Formula & Symmetry & System & Theory & Substitution energy [eV] \\
\hline
beta-Ga$_2$O$_3$ & C2/m, #12 & Zr dopant on a Ga site (Zr$_\text{Ga}$) (4-fold site), 1 of 12 replaced & PET-OMat-S+D3(BJ) (machine-learned potential) & -2.44 \\